First-principles data

Q: What does r2SCAN on HSE06 geometries give for Pt on Ge's site in diamond-cubic Ge in Fd-3m (at the measured lattice, charge -1, spin 1/2, about Cs symmetry, nucleus: Ge with 1 Pt at 2.39 Å and 3 Ge at 2.44 to 2.49 Å, 2.39 Å from the atom with the most spin, mean of 2 alike) (remark: sensitive to the k-mesh; rough, as it's sensitive to the k-mesh; the isotropic part lacks core polarization)?
A: The a_iso(⁷³Ge) is -54.6 MHz and the ⁷³Ge dipolar hyperfine constant T (A∥ = a_iso + 2T) is -4.92 MHz.

Q: What does PBEsol on HSE06 geometries give for a tungsten interstitial in zinc blende SiGe (an ordered alloy, charge +1, spin 1/2, about C3v symmetry, nucleus: Ge with 4 Si at 2.40 to 2.52 Å and 1 W at 2.79 Å, 2.79 Å from the atom with the most spin, mean of 3 alike) (remark: sensitive to the k-mesh; the isotropic part lacks core polarization)?
A: The a_iso(⁷³Ge) is -0.84 MHz and the ⁷³Ge dipolar hyperfine constant T (A∥ = a_iso + 2T) is -2.39 MHz.